Simulation summary

r²SCAN+U run on Ni2In2O5 (P-3) finished: largest local moment = 1.67 Bohr magnetons, magnetic polarization J = 0.00 T, energy of the lowest non-ferromagnetic order relative to the ferromagnetic state = -49 meV per magnetic atom
DFT-r2SCAN run on Ti6Fe4GeC6As (Pmm2) finished: volume = 11.1 Å^3/atom